With HSE, we obtain for an interstitial gold atom in rhombohedral antimony telluride (R-3m) (remark: an unsure finite-size correction; a lower state may be missing; spin-orbit coupling matters here, and is left out; less sure for a partly filled d or f shell; this method missed its lab check) a transition level above valence band (+1/-1) of 0.31 eV and a transition level below conduction band (+1/-1) of 0.16 eV. Calculations on an O vacancy holding one H in amorphous In-Al-Zn oxide (In:Al:Zn = 3:1:2) (Fermi level at the conduction band minimum, against ½O2 and ½H2) with HSE06 (relaxed in HSE06) (remark: a learned potential made the glass; not checked against measurements; some of its traps are shallow in r2SCAN, and may ionise in a larger cell; at some sites another trap is over 1 eV lower) yield a standard deviation over sites of the formation energy (charge -1) of 0.66 eV. With ωB97M-V/C-PCM//B3LYP-D4, we obtain for the aqueous cleavage of the Si-N bond of Si(NH2)F2-NHSiH3 (a cluster model of silicon nitride) by water (helped by NH3) (3 further explicit waters, etchant at 1 mol/L, associative path) (remark: this method missed its lab check; the change with temperature is unreliable; ωB97M-V's Si-N barriers are far below those from measured etch rates) a log10 of the Eyring rate per bond in s⁻¹ (80 °C, 1 mol/L of etchant) of 4.1. With r²SCAN, we obtain for an interstitial argon atom in ceria (CeO2) (Fm-3m) (remark: the spin is unsure; a lower state may be missing; the guest may have taken a host atom's site) a unpaired electrons (charge +2) of 2 and a local moment on the Ar atom (charge +2, in its PAW sphere) of 0.00 μB. Calculations on HF2⁻-induced rupture of the Si–Si bond in the model silicon cluster SiH3-SiH3 in water (1 further explicit water, etchant at 1 mol/L, associative path) with DLPNO-CCSD(T)/CBS//B3LYP-D4 plus ωB97M-V/SMD solvation (remark: this method missed its lab check; the change with temperature is unreliable; with so few waters the barrier may be far off) yield a log10 of the Eyring rate per bond in s⁻¹ (80 °C, 1 mol/L of etchant) of -4.0. With transition-state theory on HSE06-D3(BJ)//r2SCAN+rVV10, we obtain for the reaction O-GeMe3* + O3 → O-GeMe2(OOOMe)* (oxidant's insertion; following O-H* + GeMe4 → O-GeMe3* + CH4; the grafted Ge is bonded to one O of the surface) on α-cristobalite SiO2(101) with 4.9 single silanols per nm² (1.63 nm² cell) (remark: not checked against measurements; one determinant describes ozone poorly) a log10 of the rate constant of crossing the barrier in s⁻¹ (from the adsorbed state, 300 °C) of 1.2. With rev-vdW-DF2, we obtain for monolayer 1T-PtS2 (free-standing) containing CH_S (remark: not checked against measurements) a formation energy when neutral (from graphite, H2 gas and α-S) of 2.87 eV. With harmonic transition-state theory on rev-vdW-DF2, we obtain for the reaction RhO(Cp)* → Rh(Cp)* + O* on Rh(100) (remark: this method missed its lab check on barriers; the barrier may be far too high, as the path may not begin at the reactant's lowest pose) a log10 of the backward rate constant in s⁻¹ (300 °C, per site at unit coverages) of 6.8. With HSE06 ΔSCF on r2SCAN+rVV10 geometries, we obtain for an O atom (in CH3O3S; bonded to S, and to Ti of the surface; one of 2 alike) of reacted MeSO3H (split into CH3O3S (on Ti) and H (on O)) on hydroxylated anatase TiO2(001), with 4.7 terminal OH per nm² (coverage 0.78 per nm²) (remark: not checked against measurements; the real surface's full reconstruction is left out; other products may be lower) a core-level O 1s binding-energy shift (relative to O bonded to S in gaseous MeSO3H) of -0.68 eV. With PBEsol on rescaled r2SCAN geometries, we obtain for an extra N atom in amorphous W36Si14N50 (mean over cells, most stable site half filled in equilibrium with ideal N2 gas) (remark: not checked against measurements; the glass itself settled at a site, which makes this unsure; a learned potential made the glass) a log10 of the gas pressure in bar (25 °C) of -41.2, a log10 of the gas pressure in bar (100 °C) of -31.1 and a log10 of the gas pressure in bar (400 °C) of -13.1. With HSE, we obtain for an interstitial hydrogen atom in zincblende indium phosphide (F-43m) (charge 0, spin 1/2, about C3v symmetry, nucleus: P with 4 In at 2.55 to 2.56 Å, 6.49 Å from the atom with the most spin, mean of 3 alike) (remark: this charge is never the stable one; the isotropic part lacks core polarization) a principal ³¹P hyperfine value (smallest in size) of 37.5 MHz, a principal ³¹P hyperfine value (middle in size) of 38.1 MHz and a principal ³¹P hyperfine value (largest in size) of 52.2 MHz. Calculations on the ligand transfer Cl* + Hhfac → hfac* + HCl, which hands hfac to a top La atom (originally bonded to 8 Cl) on LaCl3(10-10) (1.96 nm² cell) with rev-vdW-DF2//r2SCAN+rVV10 (remark: r2SCAN+rVV10 missed its lab check on barriers) yield an activation barrier (from the adsorbed state) of 0.53 eV, a transition-state energy (relative to the separated reactants) of -0.27 eV, a reverse barrier (from the adsorbed products) of 0.09 eV and an overall barrier (largest rise from any state to a later one, desorption included) of 0.67 eV. Calculations on beryllium at the gallium position in β-gallium oxide (C2/m) (charge +1, spin 1, on the Ga site with 4 O at a mean 1.84 Å, about C1 symmetry, nucleus: Ga with 6 O at 1.92 to 2.15 Å, 2.15 Å from the atom with the most spin, mean of 2 alike) with PBEsol on HSE06 geometries (remark: a lower, rearranged state exists; the isotropic part lacks core polarization) yield an isotropic ⁶⁹Ga hyperfine coupling a of -23.5 MHz and an axial ⁶⁹Ga hyperfine coupling b (A∥ = a + 2b) of -0.12 MHz. With one-shot HSE06 on r2SCAN+rVV10 orbitals and geometries, we obtain for a free-standing (011) slab of nonpolar orthorhombic (Pbcn) ZrO2 with 12 cation layers (indexed on a 5.0 × 5.6 × 5.2 Å cell, bare) (remark: not checked against measurements; the Pbcn crystal isn't quite a minimum; it may have no barrier to the lower form; only metastable; the k-mesh can miss a band edge) an electron affinity (from the bulk band edge, mean of both faces) of 1.31 eV. With HSE, we obtain for S on As's site next to Zn on Ga's site in zinc-blende GaAs (F-43m) (in its lowest form at each charge) a change in formation energy at a hydrostatic volume change of -1.5% (charge 0) of -31 meV, a change in formation energy at a hydrostatic volume change of +1.5% (charge 0) of 28 meV, a change in formation energy at -2% biaxial strain in the (001) plane in the most favourable orientation (charge 0) of -57 meV, a change in formation energy at +2% biaxial strain in the (001) plane in the most favourable orientation (charge 0) of 36 meV, a change in formation energy at -1% strain under uniaxial stress along [110] in the most favourable orientation (charge 0) of -13 meV and a change in formation energy at +1% strain under uniaxial stress along [110] in the most favourable orientation (charge 0) of 10 meV. Calculations on cadmium at the gallium position next to germanium at the gallium position in wurtzite gallium nitride (P63mc) (charge +1, spin 1/2, about C1 symmetry, nucleus: Ga with 4 N at 1.93 to 1.95 Å, 1.95 Å from the atom with the most spin, the lower in isotropic coupling's size of 2 such) with PBEsol on HSE06 geometries (remark: the isotropic part lacks core polarization) yield an isotropic ⁶⁹Ga hyperfine coupling a of -44.0 MHz and an axial ⁶⁹Ga hyperfine coupling b (A∥ = a + 2b) of 1.93 MHz. With LDA on r2SCAN+rVV10 geometries, we obtain for a shorted capacitor of wurtzite Ga0.67Sc0.33N (0001) between Zr-ended ZrB2(0001) electrodes (8 cation planes thick, ordered alloy with zigzag chains of the rarer cation, AlB2-type ZrB2 strained to fit the film, single domain) (remark: the same calculation in r2SCAN+rVV10 missed its lab check; an interface reacted; carriers spilled into the film in r2SCAN+rVV10, so barriers and fields reflect a pinned band edge, not the interface; includes any change in the interface's bonding) a change in the electron barrier on polarization switching (pointing away from the electrode minus toward it) of -1.70 eV. Calculations on an O atom (bonded to 1 Ga and 2 Zn; 2.86 Å from the defect) at an O vacancy holding two H (charge 0; as two H on metals; the missing O was bonded to 1 In, 1 Ga and 2 Zn; nearest metals Ga at 1.8 Å, Zn at 2.1 Å, In at 2.4 Å, Zn at 2.6 Å and Ga at 3.3 Å) in a-In–Ga–Zn–O with cation ratio In:Ga:Zn = 1:1:4 with r²SCAN (remark: such values missed their lab check; a learned potential made the glass) yield a quadrupole coupling C_Q of ¹⁷O of 5.69 MHz and a field-gradient asymmetry η of 0.81. Calculations on Au2 adsorbed on single-layer 1T-PtSe2 (unreacted with the surface) with rev-vdW-DF2 (remark: the same calculation in r2SCAN+rVV10 missed its lab check) yield an energy of the heaped or upright form less the flat-lying form of -0.04 eV. Calculations on barium at the hafnium position next to tantalum at the hafnium position in monoclinic hafnium oxide (P21/c) (in its lowest form at each charge) with HSE (remark: the spin is unsure; the pair may not be bound; not checked against measurements) yield a transition level above valence band (-2/-3) of 5.63 eV, a pressure coefficient of the transition level's height above the valence band (-2/-3) of 26 meV/GPa and a pressure coefficient of the transition level's depth below the conduction band (-2/-3) of -26 meV/GPa. With r²SCAN, we obtain for F_O in the TiN(001)/m-HfO2(010)/TiN(001) stack with 3.7 excess O per nm² (7.4 Å from the electrode's outer plane at interface 1, in the monoclinic HfO2, at a site bonded to 3 Hf, 9.4×10¹³ per cm²) (remark: one site in one model; includes a wider rearrangement of the stack; not checked against measurements) a formation energy at the electrode's Fermi level (against F2 molecules and O2 molecules) of -0.16 eV. With harmonic transition-state theory on optB88-vdW//rev-vdW-DF2, we obtain for the reaction CH3CH(CH2)NC(CH2)NCH(CH3)CH3* → CH3CH(CH3)NC(CH2)NCH(CH2)CH2* + H* on Ni/Si-terminated NiSi(010) (axes b < a < c) (remark: the same calculation in rev-vdW-DF2 missed its lab check on barriers) a log10 of the backward rate constant in s⁻¹ (300 °C, per site at unit coverages) of 7.4. Calculations on the reaction MoCp(CO)2(NO)* → MoCp(CO)2* + NO* on Mo(321) precovered with 10.8 H per nm² (1.67 nm² cell) with RPBE//rev-vdW-DF2 (remark: an adsorbed state may be short-lived; a lower path, on which other bonds change too, may exist) yield an activation barrier from the adsorbed reactant of 0.85 eV. Calculations on Ir on B's site in cubic BAs (F-43m) (with the pure elements as reservoirs) with HSE (remark: a hybrid suits this metal reservoir poorly; not checked against measurements) yield a formation energy with Fermi level in mid gap of 2.86 eV, a most stable charge with Fermi level in mid gap of 0.00 e, a formation energy with Fermi level at valence band top (charge +2) of 2.11 eV, a formation energy with Fermi level at valence band top (charge +1) of 2.18 eV, a formation energy with Fermi level at valence band top (charge 0) of 2.86 eV and a formation energy with Fermi level at valence band top (charge -1) of 4.36 eV.